Computed values

Calculations on LiSbTe2 [#166] (temperature: 600, doping: 19) with a constant relaxation time in r²SCAN yield a Seebeck coefficient with 10¹⁹ electrons per cm³ at 600 K from the bands alone of -469 μV/K and a Seebeck coefficient with 10¹⁹ holes per cm³ at 600 K from the bands alone of 462 μV/K.